Calculated properties

At the r²SCAN on HSE06 geometries level, the (C_O + Cu_i) complex in alpha-Al2O3 in R-3c (q = 0, S = 1/2, approximately C1 symmetry) shows a net spin on all the Al atoms of 0.05 electrons, a net spin on all the C atoms of 0.33 electrons, a net spin on all the Cu atoms of 0.39 electrons and a net spin on all the O atoms of 0.22 electrons.